Calculated properties

## AgAlSiTeSe3 in P1
MACE-MPA-0 (machine-learned potential) results
isotropic aggregate VS: 1.886 km s⁻¹
elastic-constant Debye temperature TD: 208.4 K

## strontium calcium hafnium oxide (Sr3Ca3HfO8) in C2/m
MACE-MPA-0 (machine-learned potential) results
isotropic aggregate VS: 3.549 km s⁻¹
elastic-constant Debye temperature TD: 462.0 K